Simulation summary

| formula | space group | functional | remark | result |
|---|---|---|---|---|
| orthorhombic Ni2PtRu3W2 | Fmmm, no. 69 | r2SCAN-L | doubtful: it includes the strain energy of another functional's geometry | energy of formation -0.03 eV/atom |
| tetragonal Hg4Cu3Au | P4/mmm, no. 123 | PBEsol | without LO-TO splitting | top optical phonon 153 cm-1 |
| monoclinic Mg2Ge4Te3Se3 | Cm, no. 8 | PBEsol | doubtful | hole mass (harmonic mean over directions) 0.287 m_e |
| CaMn2Si2N | I4/mmm | HSE06 | not the ground state; doubtful; without LO-TO splitting | top optical phonon 1018 cm-1 |